Simulation summary

HgNi₂O₄(001) surface (I4₁/amd) by r2SCAN+U+rVV10 (remark: may be polar) → surface energy per unit area 1.10 J/m²
Ba3La4O9 (Cc), (201) surface by DFT-r2SCAN → surface energy per unit area 0.82 J/m²
Rb3Mg2Cl7 (I4/mmm) by r2SCAN+rVV10 → elastic shear modulus 14 GPa, elastic modulus (E) 36 GPa
Y2O2Te (I4/mmm) by DFT-r2SCAN → D_calc 5.84 g/cm3, energy above the lowest-energy combination of other phases -108 meV/atom, cohesive energy (E_coh) 6.49 eV per atom
AgSnSe2 (R-3m) by r2SCAN+rVV10 → formation energy per atom -0.36 eV per atom [experiment: AgSnSe2 (Fm-3m): formation enthalpy -124.9 kJ/mol (298 K)]
B₃Co₁₀Mn(111) surface (Fm-3m) by DFT-r2SCAN (remark: on the Co side of (111), with the saddle 0.25 eV below the gas) → energy barrier for dissociating gaseous H₂O on the surface (r²SCAN) 0.00 eV
FeGaLa₂O₆(10-1) surface (P2₁/c) by r2SCAN+U → surface energy per unit area 1.29 J/m²
AlSi₇Ti₄ (Pmm2) by DFT-r2SCAN → surface energy weighted by Wulff facet area fractions 1.78 J/m², Wulff area ratio A_{hkl}/A_total for the dominant form 33 %, Wulff shape flatness 1.001, elongation of the Wulff shape 1.1, equilibrium crystal shape (ECS) sphericity Ψ 0.94, formation energy of a 5 nm nanoparticle -0.353 eV per atom
BiRhSe (P213) by DFT-r2SCAN → r2SCAN electronic dielectric constant 27.14
Ag₂F₇GaMg (Imma), gap: HSE06 by the Bethe-Salpeter equation (on r2SCAN's bands) → BSE-calculated electron–hole binding energy of the lowest-lying spin-singlet exciton 1.734 eV, energy difference ΔE between the first non-dark singlet state and the lowest singlet state 1247 meV, ΔE_ST 385.6 meV
LiNSn(0001) surface (P6₃mc) by r2SCAN+rVV10 (remark: may be polar) → surface energy per unit area 0.96 J/m²
MnNi₆O₈(100) surface (Cmmm) by r2SCAN+U → surface energy per unit area 1.09 J/m²
D03 CoFe₃(110) surface (Fm-3m) by RPBE → COOH adsorption energy using the revised PBE functional of Hammer, Hansen and Nørskov -0.93 eV, HCOO adsorption energy using the revised PBE functional of Hammer, Hansen and Nørskov -1.39 eV, COOH adsorption energy minus HCOO adsorption energy using the RPBE functional 0.461 eV
Bi₂CdTe₄(0001) surface (R-3m) by r2SCAN+rVV10 → IP 5.46 eV
zinc-blende Ge₀.₅Si₀.₅ by r2SCAN+rVV10 → γ_(001) for the most stable termination 1.298 J/m², WF of the (001) termination with the lowest surface energy 4.86 eV
CGa₂Mo₂(0001) surface (P6₃/mmc) by RPBE → E_ads(H) from RPBE -0.30 eV, E_ads(Cl) from RPBE -1.14 eV, RPBE adsorption energy of H relative to that of Cl 0.84 eV
CuIrLiO₄(110) surface (Imma), slab: large by DFT-r2SCAN → ΔE_H₂O* (r2SCAN) -0.96 eV, ΔE_NH₃* (r2SCAN) -1.44 eV, H₂O adsorption energy minus NH₃ adsorption energy with the r2SCAN meta-GGA functional 0.483 eV
Sc4SnS2 (I41/amd) by r2SCAN+rVV10 → bulk modulus K 85 GPa
In₅LaMg(100) surface (P4/mmm) by DFT-r2SCAN → surface energy per unit area 0.65 J/m²
orthorhombic Y2TiO5 (Pnma) by HSEsol → cell volume per atom 13.0 Å3/atom
BiCaLaO₆Sr (Pc) by r2SCAN+rVV10 → formation energy per atom -2.71 eV per atom
Rb₂Te₃Zr (P2₁/c) by DFT-HSE06 → theoretical lowest direct bandgap 0.81 eV, theoretical SOC-corrected band gap 0.68 eV
ClSe₁₂Te₄Zn₁₆ (R3m), no spin by r2SCAN+rVV10 → formation energy per atom -0.65 eV per atom
MgMoN2 (P63/mmc) by DD-RSH-CAM with spin-orbit coupling → theoretical energy by which the lowest direct gap exceeds the band gap with the DD-RSH-CAM functional 1.06 eV